Computed values

Compound; Symmetry; Case; Theory; Result
monoclinic ordered Pb2CdTe2.5Se0.5; C2/m; biaxially strained by -3% in the (001) plane; r2SCAN; "d_max from Pb to its first coordination shell 3.300 Å; ε_⊥ (normal to the (001) plane) 3.063 %"
orthorhombic PbO2; Pnma; biaxially strained by -0.75% in the (010) plane; r2SCAN; "d_max from Pb to its first coordination shell 2.319 Å; ε_⊥ (normal to the (010) plane) 0.595 %"
orthorhombic BaPbNCl; Pmm2; under an applied pressure of 3 GPa; r2SCAN; "d_max from Pb to its first coordination shell 2.302 Å; relative volume change -7.015 %"
monoclinic PbSn4HgSe6; P2/m; biaxially strained by +2% in the (010) plane; r2SCAN; "d_max from Pb to its first coordination shell 3.119 Å; ε_⊥ (normal to the (010) plane) -1.824 %"
monoclinic Pb3STeSe; C2/m; biaxially strained by -2.4% in the (100) plane; HSE06; "d_max from Pb to its first coordination shell 3.181 Å; ε_⊥ (normal to the (100) plane) 2.551 %"
orthorhombic Pb3O4; Pbam; biaxially strained by -0.5% in the (001) plane; HSE06; "d_max from Pb to its first coordination shell 3.175 Å; ε_⊥ (normal to the (001) plane) 0.165 %"
monoclinic Pb3Te2Br2; C2/m; biaxially strained by +0.75% in the (001) plane; r2SCAN; "d_max from Pb to its first coordination shell 3.341 Å; ε_⊥ (normal to the (001) plane) -0.216 %"
monoclinic Pb7SnS6Se2; P2/m; biaxially strained by +1.5% in the (100) plane; HSE06; "d_max from Pb to its first coordination shell 3.071 Å; ε_⊥ (normal to the (100) plane) -1.013 %"
monoclinic PbSn4Se5; C2/m; biaxially strained by +2.4% in the (001) plane; r2SCAN; "d_max from Pb to its first coordination shell 3.117 Å; ε_⊥ (normal to the (001) plane) -1.609 %"